Simulation summary

AM05 run on PtCu4Ga (space group P-3m1), (10-10) surface, 3.6 Å film finished: electronic DOS in a window of about ±0.2 eV centered on the Fermi energy = 0.459 states/eV per atom
SevenNet-l3i5 (machine-learned potential) run on Ta4NbV3C8 (space group Pmm2), B substituting for C (site 4 of 6), 1 in 16 finished: substitution energy E_sub = 0.29 eV